HSE06 on r²SCAN geometries gives an O atom (bonded to 3 In and 1 Ga; to 3 In without the defect; 3.94 Å from the defect) at interstitial H (charge -1; as a hydroxyl; nearest metals Zn at 2.5 Å, In at 2.7 Å, In at 2.9 Å, Zn at 3.0 Å and In at 3.4 Å) in low-density amorphous InGaZnO4 (5.24 g/cm³) (remark: such values missed their lab check; a learned potential made the glass; the structure isn't a minimum in HSE06; it may ionize in a larger cell; metals trap two of the electrons, and in HSE06 such forms are almost never as stable as charge +1) a ¹⁷O quadrupolar coupling constant C_Q of 2.04 MHz.
LAK on r²SCAN geometries predicts that an O atom (bonded to 3 In and 1 Zn; to 3 In without the defect; 3.72 Å from the defect) at an O vacancy holding one H (charge +1; as H on metal; the missing O was bonded to 1 In, 1 Ga and 2 Zn; nearest metals In at 1.9 Å, Zn at 2.0 Å, Zn at 2.1 Å, Ga at 2.2 Å and Ga at 3.6 Å) in amorphous In-Ga-Zn-O (In:Ga:Zn = 2:1:1) (remark: such values missed their lab check; a learned potential made the glass) has a ¹⁷O quadrupolar coupling constant C_Q of 3.80 MHz.
HSE06 on r²SCAN geometries predicts that an O atom (bonded to 4 In; 2.78 Å from the defect) at an O vacancy holding one H (charge -1; as H on metal; the missing O was bonded to 3 In and 1 Ga; nearest metals In at 2.2 Å, In at 2.2 Å, Ga at 2.6 Å, In at 2.9 Å and In at 3.0 Å) in amorphous In-Ga-Zn oxide (In:Ga:Zn = 4:1:1) (remark: such values missed their lab check; a learned potential made the glass; metals trap two of the electrons, and in HSE06 such forms are almost never as stable as charge +1; includes a lasting rearrangement of the glass) has a ¹⁷O quadrupolar coupling constant C_Q of 2.75 MHz.
LAK on r²SCAN geometries gives an O atom (bonded to 4 In; 3.99 Å from the defect) at an O vacancy holding one H (charge -1; as H on metal; the missing O was bonded to 2 In and 1 Ga; nearest metals In at 1.9 Å, In at 2.1 Å, Ga at 2.9 Å, In at 3.1 Å and Ga at 3.2 Å) in amorphous In-Ga-Zn-O (In:Ga:Zn = 4:2:3) (remark: such values missed their lab check; a learned potential made the glass; it may ionize in a larger cell; metals trap two of the electrons, and in HSE06 such forms are almost never as stable as charge +1; includes a lasting rearrangement of the glass) a ¹⁷O quadrupolar coupling constant C_Q of -1.38 MHz.
r²SCAN predicts that an O atom (bonded to 2 In, 1 Ga and 1 Zn; 2.70 Å from the defect) at interstitial H (charge -1; as H on metal; nearest metals Ga at 1.7 Å, Zn at 1.7 Å, In at 3.0 Å, Ga at 3.0 Å and In at 3.2 Å) in amorphous In-Ga-Zn-O (In:Ga:Zn = 2:2:1) (remark: such values missed their lab check; a learned potential made the glass; usually not the lowest form at this charge; includes a lasting rearrangement of the glass; the sign means little, as η is near 1) has a ¹⁷O quadrupolar coupling constant C_Q of 1.66 MHz and a ηQ of 0.95.
r²SCAN gives an O atom (bonded to 1 In, 1 Ga and 1 Zn; 3.44 Å from the defect) at an O vacancy holding one H (charge +1; as H on metal; the missing O was bonded to 2 In and 2 Zn; nearest metals In at 2.1 Å, In at 2.3 Å, Zn at 2.5 Å, Zn at 3.1 Å and In at 3.7 Å) in amorphous In-Ga-Zn-O (In:Ga:Zn = 2:1:2) (remark: such values missed their lab check; a learned potential made the glass) a ¹⁷O quadrupolar coupling constant C_Q of 4.17 MHz and a ηQ of 0.35.
HSE06 on r²SCAN geometries predicts that an O atom (bonded to 1 In, 1 Ga and 1 Zn; 2.62 Å from the defect) at interstitial H (charge +1; as a hydroxyl; nearest metals In at 2.5 Å, Zn at 2.5 Å, Zn at 2.5 Å, Ga at 2.9 Å and In at 3.2 Å) in amorphous In-Ga-Zn-O (In:Ga:Zn = 1:1:2) (remark: such values missed their lab check; a learned potential made the glass) has a ¹⁷O quadrupolar coupling constant C_Q of 6.08 MHz.
HSE06 on r²SCAN geometries predicts that an O atom (neighbours Ga at 1.78 Å (which has 4 O), Ga at 1.78 Å (4 O); 3.63 Å from the defect) at an O vacancy (charge 0; the missing O was bonded to 3 Ga; nearest metals Ga at 1.3 Å, Ga at 1.7 Å, Ga at 2.4 Å, Ga at 3.3 Å and Ga at 3.7 Å) in amorphous Ga2O3 (a-Ga2O3) (remark: such values missed their lab check; a learned potential made the glass) has a ¹⁷O quadrupolar coupling constant C_Q of -4.89 MHz and a ηQ of 0.83.
LAK on r²SCAN geometries predicts that an O atom (bonded to 1 In and 2 Ga; 2.53 Å from the defect) at an O vacancy holding one H (charge -1; as H on metal; the missing O was bonded to 2 In and 2 Ga; nearest metals In at 2.0 Å, In at 2.3 Å, Ga at 2.3 Å, Ga at 2.3 Å and In at 2.9 Å) in amorphous In-Ga-Zn-O (In:Ga:Zn = 3:2:1) (remark: such values missed their lab check; a learned potential made the glass; it may ionize in a larger cell; metals trap two of the electrons, and in HSE06 such forms are almost never as stable as charge +1) has a ¹⁷O quadrupolar coupling constant C_Q of 3.47 MHz.
r²SCAN predicts that an O atom (bonded to 1 In, 1 Ga and 1 Zn; 3.22 Å from the defect) at interstitial H (charge -1; as a hydroxyl; nearest metals Ga at 2.3 Å, In at 2.7 Å, In at 2.7 Å, Zn at 3.1 Å and In at 3.2 Å) in amorphous In-Ga-Zn-O (In:Ga:Zn = 3:1:2) (remark: such values missed their lab check; a learned potential made the glass; metals trap two of the electrons, and in HSE06 such forms are almost never as stable as charge +1; includes a lasting rearrangement of the glass) has a ¹⁷O quadrupolar coupling constant C_Q of 3.36 MHz and a ηQ of 0.62.
r²SCAN with semicore states predicts that an O atom (bonded to 3 In and 1 Zn at 1.91 to 2.34 Å) in amorphous In-Zn mixed oxide with a molar In-to-Zn ratio of 2:1 (defect-free, quenched sample 1) (remark: such values missed their lab check; a learned potential made the glass) has a ¹⁷O quadrupolar coupling constant C_Q of 1.71 MHz.
HSE06 on r²SCAN geometries gives an O atom (bonded to 2 Ga and 2 Zn; 3.93 Å from the defect) at an O vacancy (charge 0; the missing O was bonded to 1 Ga and 2 Zn; nearest metals Ga at 1.6 Å, Zn at 1.7 Å, Zn at 1.8 Å, In at 3.0 Å and Ga at 3.4 Å) in amorphous In-Ga-Zn-O (In:Ga:Zn = 5:1:3) (remark: such values missed their lab check; a learned potential made the glass) a ¹⁷O quadrupolar coupling constant C_Q of 3.28 MHz.